Task: estimate the r²SCAN+U result for orthorhombic FePO4 (space group Pbca, orthorhombic).
Answer: shear modulus 13 GPa and elastic modulus 24 GPa

Task: estimate the r²SCAN+rVV10 result for trigonal magnesium rhodium antimonide Mg3Rh2Sb4 (space group P3m1, trigonal).
Answer: calculated density 6.45 g/cc, ΔE vs. competing phases 80 meV atom⁻¹, energy of cohesion 3.60 eV/atom and DOS(E_F) 0.22 per eV per atom

Task: estimate the r²SCAN+rVV10 result for orthorhombic ZrC2O6 (space group Pbcn, orthorhombic).
Answer: net magnetic moment μ 0.0 μ_B/atom

Q: What does r²SCAN+U give for triclinic lanthanum manganese rhodium oxide LaMnRhO4 (space group P-1, triclinic)?
A: The max. atomic moment is 3.28 Bohr magnetons, the magnetization is 0.00 T and the energy change from FM to the most stable non-FM ordering is -28 meV per magnetic atom.

Q: What does r²SCAN+U give for rhombohedral copper tungsten oxide Cu3WO6 (space group R-3, rhombohedral)?
A: The shear modulus is 76 GPa and the elastic modulus is 199 GPa.

Q: What does HSE give for CsKAg4Te2Se (space group P4/nmm)?
A: The computed VBM–CBM gap is 1.0 eV.

Task: estimate the r²SCAN result for RaRhCuH6 (space group P21/c).
Answer: calculated density 6.60 g/cc, ΔE vs. competing phases -10 meV atom⁻¹ and energy of cohesion 3.12 eV/atom

Task: estimate the r²SCAN result for monoclinic calcium zinc hafnium nitride CaZnHf2N4 (space group P2/m, monoclinic).
Answer: computed VBM–CBM gap 1.4 eV

Task: estimate the r²SCAN result for tetragonal intermetallic Co3Pd5 (space group P4/nmm, tetragonal).
Answer: max. atomic moment 2.25 Bohr magnetons, magnetization 0.83 T, magnitude of the spin polarization at the Fermi level 65 % and energy change from FM to the most stable non-FM ordering 11 meV per magnetic atom

Task: estimate the r²SCAN result for hexagonal ruthenium boride Ru2B3 (space group P63/mmc, hexagonal).
Answer: net magnetic moment μ 0.0 μ_B/atom

Task: estimate the r²SCAN result for cubic intermetallic La3Fe4Sn13 (space group Pm-3n, cubic).
Answer: shear modulus 34 GPa and elastic modulus 87 GPa

Q: What does GGA-PBEsol give for orthorhombic Tc4WTaZr4C5 (space group Pma2, orthorhombic)?
A: The computed VBM–CBM gap is 0.0 eV.

Q: What does r²SCAN give for the (11-20) surface of KPF6 (space group R-3)?
A: The ionization energy is 9.7 eV.

Q: What does r²SCANh give for FeIn2Th4RuAs2O10 (space group P-4m2)?
A: The computed E_g (direct) is 0.25 eV, the calculated density is 8.22 g/cc and the ΔE vs. competing phases is 129 meV atom⁻¹.

Task: estimate the r²SCAN+rVV10 result for HfRu2Se6 (space group P63/mcm).
Answer: cell volume per atom 22 Å³ per atom

Experimentally, VO2 (P21/c) has a density of 4.65 g/cm³ (specific gravity).
Task: estimate the r²SCAN+U result for VO2(M1).
Answer: calculated density 4.64 g/cc

Q: What does r²SCAN give for Zn3RuO5 (space group Pmm2)?
A: The formation energy is -1.5 eV/atom.

Q: What does r²SCAN give for tetragonal Be3SiB2 (space group P42/nmc, tetragonal)?
A: The formation energy is -0.1 eV/atom.

Q: What does r²SCAN give for orthorhombic technetium manganese boride TcMn2B (space group Cmcm, orthorhombic)?
A: The cell volume per atom is 11 Å³ per atom.

Task: estimate the r²SCAN result for tetragonal magnesium tantalum oxide MgTaO (space group P4/nmm, tetragonal).
Answer: net magnetic moment μ 0.0 μ_B/atom

Q: What does r²SCAN+U give for Fe3O2F5 (space group P21/c)?
A: The magnetization is 0.00 T and the energy change from FM to the most stable non-FM ordering is -180 meV per magnetic atom.

Q: What does r²SCAN+rVV10 give for Zn4InP5 (space group P21/m)?
A: The cell volume per atom is 20 Å³ per atom.

Q: What does r²SCAN+rVV10 give for orthorhombic yttrium manganese telluride Y2Mn2Te5 (space group Immm, orthorhombic)?
A: The formation energy is -1.1 eV/atom.

Task: estimate the r²SCAN+rVV10 result for rhombohedral Bi2GeSe4 (space group R-3m, rhombohedral).
Answer: computed E_g (direct) 0.66 eV

Q: What does r²SCAN+rVV10 give for monoclinic nickel hafnium selenide NiHfSe4 (space group P2, monoclinic)?
A: The formation energy is -0.9 eV/atom.

Task: estimate the r²SCAN result for tetragonal intermetallic Mg2WFe (space group P4/nmm, tetragonal).
Answer: cell volume per atom 18 Å³ per atom

Task: estimate the r²SCAN result for orthorhombic copper iridium oxide Cu4IrO4 (space group Immm, orthorhombic).
Answer: cell volume per atom 12 Å³ per atom

Task: estimate the r²SCAN result for monoclinic intermetallic Y2NiIr (space group P21/m, monoclinic).
Answer: cell volume per atom 21 Å³ per atom

Task: estimate the GGA-PBEsol result for cubic intermetallic V3Mn4Ga (space group Im-3m, cubic).
Answer: max. atomic moment 0.82 Bohr magnetons, magnetization 0.24 T and magnitude of the spin polarization at the Fermi level 76 %

Q: What does r²SCAN give for tetragonal barium iridium telluride BaIrTe3 (space group P4/nmm, tetragonal)?
A: The cell volume per atom is 33 Å³ per atom.

Task: estimate the r²SCAN+rVV10 result for CrHfNSe2 (space group P21/m) (remark: the magnetic order is undecided).
Answer: max. atomic moment 3.08 Bohr magnetons, magnetization 0.40 T, magnitude of the spin polarization at the Fermi level 98 % and energy change from FM to the most stable non-FM ordering 0.0 meV per magnetic atom

Task: estimate the GGA-PBEsol result for monoclinic lutetium vanadium manganese carbide Lu2VMnC3 (space group Cm, monoclinic) (remark: the magnetic order is undecided).
Answer: net magnetic moment μ 0.0 μ_B/atom